Calculated properties

HSE06 on r2SCAN+rVV10 geometries run on Zr-substituted brookite TiO2 (2 Zr replacing Ti per 8 formula units), one quasi-random cell, stress-free (remark: the same calculation in r2SCAN+rVV10 missed its lab check; these methods wrongly put other TiO2 phases below rutile; the brookite cell's phonons weren't tested) finished: total energy with respect to the rutile phase = -53.8 meV per formula unit
HSE06 on r2SCAN+rVV10 geometries run on Mg/Si co-substituted wurtzite GaN with cation-site fractions of 25% Mg and 25% Si, stress-free, one quasi-random Ga24Mg12Si12N48 cell (remark: this method missed its lab check) finished: calculated electronic band gap (counting any defect levels) = 3.24 eV